First-principles data

Compound  System  Functional  Remark  Result
Ti(NMe2)4 adsorbed on bare NiSi(010), in the setting Pnma, whose b is the shortest axis  coverage 0.44 per nm², intact  rev-vdW-DF2  not checked against measurements; the thin slab distorts; the surface is metastable, as it has a lower form  adsorption energy (negative if bound) -2.37 eV
amorphous In-Ga-Zn oxide (In:Ga:Zn = 2:1:1)  O atom (bonded to 1 In and 2 Ga at 1.84 to 2.06 Å), defect-free, quenched sample 3  HSE06 on r2SCAN geometries  such values missed their lab check; a learned potential made the glass  quadrupole coupling C_Q of ¹⁷O 5.51 MHz
interstitial H in amorphous InGaZnO4 of low density (4.75 g/cm³)  charge 0, with H bonded to Zn at 1.74 Å, and 2.33 Å from the nearest O  r²SCAN  a learned potential made the glass  Bader charge of H -0.12 e
the reaction cyclo[C(CHCH)CHCHCHCH]* + O* → cyclo[C(CHC)CHCHCHCH]* + OH* on Ni(111)  -  harmonic transition-state theory on rev-vdW-DF2  this method missed its lab check on barriers  log10 of the forward rate constant in s⁻¹ (200 °C, per site at unit coverages) 1.0; log10 of the forward rate constant in s⁻¹ (300 °C, per site at unit coverages) 3.1; log10 of the forward rate constant in s⁻¹ (400 °C, per site at unit coverages) 4.7; log10 of the backward rate constant in s⁻¹ (300 °C, per site at unit coverages) 4.6